First-principles data

| Compound | Symmetry | measured | Functional | Result |
|---|---|---|---|---|
| β-KBiP2Se6 | - | - | r2SCAN | density 4.58 g/cm³; energy above competing phases -24 meV/atom; cohesive energy 3.00 eV/atom |
| monoclinic KAgV2Te2O12 | Cm, no. 8 | - | r2SCAN+U | density 4.38 g/cm³; energy above competing phases 12 meV/atom |
| monoclinic TlFeS2 | C2/m, no. 12 | TlFeS2 (raguinite): density = 6.29 g/cm³ (calculated from measured cell) | r2SCAN | density 5.49 g/cm³; energy above competing phases -34 meV/atom; cohesive energy 3.74 eV/atom |
| δ-niobium nitride | - | density = 8.47 g/cm³ (cubic, 298 K), cohesive energy = 7.49 eV per atom (NaCl type) | r2SCAN | density 8.27 g/cm³; energy above competing phases 230 meV/atom; cohesive energy 6.70 eV/atom; states at Fermi level 0.43 per eV per atom |
| orthorhombic OsAsS | Pbca, no. 61 | OsAsS (arsenopyrite type, P21/c): density = 10.03 g/cm³ (298 K, X-ray density) | r2SCAN+rVV10 | density 10.24 g/cm³; energy above competing phases 29 meV/atom; cohesive energy 5.34 eV/atom |
| orthorhombic MgBe7Te8 | Cmc21, no. 36 | - | r2SCAN+rVV10 | density 4.87 g/cm³; energy above competing phases 31 meV/atom; cohesive energy 3.57 eV/atom |
| CaAg11Al | C2/m | - | r2SCAN | density 8.58 g/cm³; energy above competing phases 15 meV/atom; cohesive energy 2.95 eV/atom; states at Fermi level 0.29 per eV per atom |
| monoclinic CmVO4 | P21/c, no. 14 | - | r2SCAN+U | density 7.59 g/cm³; energy above competing phases 43 meV/atom |
| hexagonal V3MoC4 | P63/mmc, no. 194 | - | r2SCAN | density 6.58 g/cm³; energy above competing phases 58 meV/atom; cohesive energy 6.70 eV/atom; states at Fermi level 0.47 per eV per atom |
| monoclinic erbium tantalate | P2/c, no. 13 | - | r2SCAN | density 9.53 g/cm³; energy above competing phases -69 meV/atom |
| zircon-type yttrium orthovanadate | - | density = 4.25 g/cm³ (zircon type, synthetic) | r2SCAN | density 4.24 g/cm³; energy above competing phases -200 meV/atom; cohesive energy 6.65 eV/atom |
| beta-mercury | - | density = 14.77 g/cm³ (β, tetragonal, from X-ray lattice constants) | vdW-DF-cx | density 13.54 g/cm³; states at Fermi level 0.214 per eV per atom |
| trigonal Li2LaScCd2BiSbAs2 | P3m1, no. 156 | - | r2SCAN | density 5.96 g/cm³; energy above competing phases 126 meV/atom; cohesive energy 3.19 eV/atom |
| tetragonal ordered BeSe0.5S0.5 | I-42d, no. 122 | - | r2SCAN | density 3.39 g/cm³; energy above competing phases 10 meV/atom; cohesive energy 4.34 eV/atom |
| rhombohedral MgVS2 | R-3m, no. 166 | - | r2SCAN+rVV10 | density 3.47 g/cm³; energy above competing phases 65 meV/atom; cohesive energy 4.68 eV/atom |
| Pd5BH4 | C2/m | - | r2SCAN | density 9.26 g/cm³; energy above competing phases 37 meV/atom; cohesive energy 3.72 eV/atom; states at Fermi level 0.22 per eV per atom |
| monoclinic MgTiTaN3 | C2/m, no. 12 | - | r2SCAN | density 8.17 g/cm³; energy above competing phases 70 meV/atom; cohesive energy 6.28 eV/atom; states at Fermi level 0.33 per eV per atom |
| trigonal C29H4 | P-3m1, no. 164 | - | r2SCAN+rVV10 | density 2.18 g/cm³; energy above competing phases 14 meV/atom; cohesive energy 7.08 eV/atom; states at Fermi level 0.01 per eV per atom |
| hexagonal RbAg3Au2 | P6/mmm, no. 191 | - | r2SCAN | density 9.91 g/cm³; cohesive energy 2.80 eV/atom; states at Fermi level 0.208 per eV per atom |
| MgTe | F-43m | MgTe (phase not stated): cohesive energy = 2.86 eV per atom (heats of formation); MgTe (wurtzite, P63mc): density = 3.85 g/cm³ | r2SCAN+rVV10 | density 3.78 g/cm³; energy above competing phases -492 meV/atom; cohesive energy 3.19 eV/atom |
| cubic Ca2Al3O6 | I-43m, no. 217 | - | r2SCAN | density 2.35 g/cm³; energy above competing phases 55 meV/atom; cohesive energy 6.07 eV/atom |
| HgMo2Te4 | R-3m | - | r2SCAN+rVV10 | density 8.14 g/cm³; energy above competing phases 16 meV/atom; cohesive energy 3.50 eV/atom |
| trigonal Sc3As2Te | P-3m1, no. 164 | - | PBEsol | density 5.36 g/cm³; energy above competing phases 27 meV/atom; states at Fermi level 0.27 per eV per atom |
| orthorhombic CaSnSCl2 | Imm2, no. 44 | - | r2SCAN+rVV10 | density 3.02 g/cm³; energy above competing phases 203 meV/atom; cohesive energy 3.97 eV/atom |